Au2Co2In3Sb3 (space group P3m1, #156) was studied in DFT-PBEsol, where its elastic stiffness constant C33 equals 126.9 GPa, its elastic stiffness constant C44 equals 32.10 GPa, its Poisson's ratio (Voigt–Reuss–Hill average) equals 0.373, its polycrystalline longitudinal sound velocity equals 3.623 km s⁻¹, its transverse elastic wave velocity in the polycrystal equals 1.630 km s⁻¹ and its Debye temperature from elastic wave velocities equals 199.8 K.

F6HgMo (space group P63/mmc, #194) was studied in PET-MAD-S 1.6 (machine-learned potential) (remark: doubtful: it includes the strain energy of another functional's geometry), where its heat of formation equals -2.3 eV atom⁻¹.